Task: estimate the r2SCAN result for hexagonal Zr₄GaC₃ (space group P6₃/mmc, #194).
Answer: elongation of the equilibrium shape 1.13, flatness of the equilibrium shape 1, share of the equilibrium shape on its main form of face 56 %, mean surface energy of the equilibrium shape 2.08 J/m², formation energy of a 5 nm particle -0.684 eV per atom and sphericity of the equilibrium shape 0.91

Task: estimate the r2SCAN result for Hf3Nb2Sb3 (space group C2/m).
Answer: elongation of the equilibrium shape 1.08, flatness of the equilibrium shape 1.28, mean surface energy of the equilibrium shape 1.09 J/m², formation energy of a 5 nm particle -0.235 eV per atom and sphericity of the equilibrium shape 0.93

Task: estimate the r2SCAN result for trigonal Ta₁₅SnGeC₁₄ (space group P3̄m1, #164).
Answer: elongation of the equilibrium shape 1, flatness of the equilibrium shape 28.43, share of the equilibrium shape on its main form of face 94 % and sphericity of the equilibrium shape 0.24

Q: What does r²SCAN+rVV10 give for trigonal CsNaLa₂Th₅Sb₈ (space group P3̄m1, #164)?
A: The elongation of the equilibrium shape is 1, the flatness of the equilibrium shape is 7.48, the share of the equilibrium shape on its main form of face is 81 %, the mean surface energy of the equilibrium shape is 0.31 J/m², the formation energy of a 5 nm particle is -0.937 eV per atom and the sphericity of the equilibrium shape is 0.51.